GW (G₀W₀@PBEsol) gives a thin film exposing the (110) face of magnesium fluoride (t ≈ 10 Å, outermost F atoms replaced with H) (remark: doubtful) a computed band gap of 7.6 eV.